First-principles data

Q: What does r2SCAN-D4//ωB97X-D3(BJ) give for the gas-phase electron-impact dissociative ionization Cr(CO)5(N2) + e⁻ → CO⁺ + Cr(CO)4(N2) + 2e⁻?
A: The 0 K thermochemical threshold energy is 15.66 eV.

Q: What does r2SCAN-D4//ωB97X-D3(BJ) give for the gas-phase dissociative electron attachment e⁻ + AsH2(hmds) → AsH(hmds) + H⁻ (hmds: bis(trimethylsilyl)amido) (remark: not checked against measurements)?
A: The 0 K thermochemical threshold energy is 2.06 eV.

Q: What does ωB97M-V//ωB97X-D3(BJ) give for the gas-phase dissociative ionization e⁻ + Zr(OMe)3(OSiMe3) → Zr(OMe)3 + OSiMe3⁺ (rearranged) + 2 e⁻ (remark: not checked against measurements)?
A: The 0 K thermochemical threshold energy is 11.63 eV.

Q: What does B2GP-PLYP-D3(BJ)//ωB97X-D3(BJ) give for the gas-phase dissociative ionization e⁻ + SiMe(NMe2)3 → SiMe(NMe2)2 + NMe2⁺ (rearranged) + 2 e⁻ (remark: not checked against measurements)?
A: The 0 K thermochemical threshold energy is 9.90 eV.

Q: What does ωB97M-V//ωB97X-D3(BJ) give for the gas-phase dissociative electron attachment e⁻ + Hf(NMe2)3(OAc) → Hf(NMe2)2(OAc) + NMe2⁻ (remark: not checked against measurements)?
A: The 0 K thermochemical threshold energy is 3.75 eV.

Q: What does PBE0-D3(BJ)//ωB97X-D3(BJ) give for the gas-phase dissociative ionization e⁻ + LaH(OEt)2 → LaH(OEt)⁺ + OEt + 2 e⁻ (remark: not checked against measurements; a structure keeps a stray imaginary mode)?
A: The 0 K thermochemical threshold energy is 9.65 eV.

Q: What does B2GP-PLYP-D3(BJ)//ωB97X-D3(BJ) give for the gas-phase dissociative electron attachment e⁻ + CrCp(CO)2(NO) → Cr(CO)2(NO) + Cp⁻ (remark: not checked against measurements; the double hybrid and the other functionals disagree)?
A: The 0 K thermochemical threshold energy is 4.85 eV.

Q: What does B2GP-PLYP-D3(BJ)//ωB97X-D3(BJ) give for the gas-phase dissociative ionization e⁻ + ScCl3(thf) → ScCl2(thf) + Cl⁺ + 2 e⁻ (thf: tetrahydrofuran) (remark: not checked against measurements)?
A: The 0 K thermochemical threshold energy is 18.26 eV.

Task: estimate the r2SCAN-D4//ωB97X-D3(BJ) result for the gas-phase dipolar dissociation e⁻ + WF6·THF → WF5·THF⁺ + F⁻ + e⁻ (thf: tetrahydrofuran) (remark: not checked against measurements).
Answer: 0 K thermochemical threshold energy 8.14 eV

Task: estimate the CCSD(T)//ωB97X-D3(BJ) result for dissociative ionization of gas-phase WF2Cl4 by electron impact to give WF2Cl3⁺ + Cl + 2e⁻ (remark: not checked against measurements; some of this molecule's thresholds have a large triples correction).
Answer: 0 K thermochemical threshold energy 11.02 eV

Task: estimate the B2GP-PLYP-D3(BJ)//ωB97X-D3(BJ) result for electron-impact dissociative ionization of gaseous Nb(tBu)F4 to NbF4⁺ and neutral tBu, with 2 electrons leaving (remark: not checked against measurements).
Answer: 0 K thermochemical threshold energy 10.28 eV

Q: What does r2SCAN-D4//ωB97X-D3(BJ) give for the gas-phase dissociative ionization e⁻ + AlMe2(NC4H8) → AlMe(NC4H8) + CH3⁺ + 2 e⁻ (ligand: pyrrolidino) (remark: not checked against measurements)?
A: The 0 K thermochemical threshold energy is 13.44 eV.

Q: What does B2GP-PLYP-D3(BJ)//ωB97X-D3(BJ) give for the gas-phase dissociative electron attachment e⁻ + AsMe2(NEt2) → AsMe2⁻ + NEt2 (remark: not checked against measurements)?
A: The 0 K thermochemical threshold energy is 1.79 eV.

Q: What does B2GP-PLYP-D3(BJ)//ωB97X-D3(BJ) give for the gas-phase ion-pair formation e⁻ + CoEt(CO)4 → CoEt(CO)3⁻ (rearranged) + CO⁺ + e⁻ (remark: not checked against measurements; the double hybrid and the other functionals disagree; spin-contaminated)?
A: The 0 K thermochemical threshold energy is 15.57 eV.

Q: What does ωB97M-V//ωB97X-D3(BJ) give for Cl⁻ formation from gaseous LaCl3(CO) by electron-induced ion-pair dissociation, leaving LaCl2(CO)⁺ (remark: not checked against measurements)?
A: The 0 K thermochemical threshold energy is 7.60 eV.

Q: What does CCSD(T)//ωB97X-D3(BJ) give for the gas-phase dissociative ionization e⁻ + Zr(NMe2)(OH)3 → Zr(NMe2)(OH)2 + OH⁺ + 2 e⁻ (remark: not checked against measurements)?
A: The 0 K thermochemical threshold energy is 18.28 eV.

Q: What does r2SCAN-D4//ωB97X-D3(BJ) give for the gas-phase dissociative ionization e⁻ + Sb(NEtMe)2(OH) → Sb(NEtMe)(OH) + NEtMe⁺ (rearranged) + 2 e⁻ (remark: not checked against measurements)?
A: The 0 K thermochemical threshold energy is 7.53 eV.

Q: What does PBE0-D3(BJ)//ωB97X-D3(BJ) give for the gas-phase dissociative electron attachment e⁻ + AsH2(NiPr2) → AsH(NiPr2)⁻ + H (remark: not checked against measurements)?
A: The 0 K thermochemical threshold energy is 1.85 eV.

Task: estimate the ωB97M-V//ωB97X-D3(BJ) result for the gas-phase dissociative electron attachment e⁻ + Rh(iPr-amd)(C2H4) → Rh(C2H4)⁻ + iPr-amd (iPr-amd: N,N'-diisopropylacetamidinato) (remark: not checked against measurements; spin-contaminated).
Answer: 0 K thermochemical threshold energy 2.84 eV

Q: What does ωB97M-V//ωB97X-D3(BJ) give for the gas-phase dissociative ionization e⁻ + Ge(NH2)(dmamp) → Ge(NH2)⁺ + dmamp + 2 e⁻ (dmamp: 1-dimethylamino-2-methyl-2-propoxo) (remark: not checked against measurements)?
A: The 0 K thermochemical threshold energy is 10.89 eV.

Task: estimate the CCSD(T)//ωB97X-D3(BJ) result for the gas-phase dissociative ionization e⁻ + AuCl(PMe3) → Au(PMe3)⁺ + Cl + 2 e⁻ (remark: not checked against measurements).
Answer: 0 K thermochemical threshold energy 10.25 eV

Task: estimate the B2GP-PLYP-D3(BJ)//ωB97X-D3(BJ) result for the gas-phase dissociative ionization e⁻ + PMe2(SiMe3) → PMe2 + SiMe3⁺ + 2 e⁻ (remark: not checked against measurements).
Answer: 0 K thermochemical threshold energy 9.19 eV

Task: estimate the ωB97M-V//ωB97X-D3(BJ) result for the gas-phase dissociative electron attachment e⁻ + AlMe2(NC4H8) → AlMe(NC4H8) + CH3⁻ (ligand: pyrrolidino) (remark: not checked against measurements).
Answer: 0 K thermochemical threshold energy 3.65 eV

Task: estimate the B2GP-PLYP-D3(BJ)//ωB97X-D3(BJ) result for the gas-phase ion-pair formation e⁻ + La(NEtMe)2(OH) → La(NEtMe)2⁺ (rearranged) + OH⁻ + e⁻ (remark: not checked against measurements).
Answer: 0 K thermochemical threshold energy 7.89 eV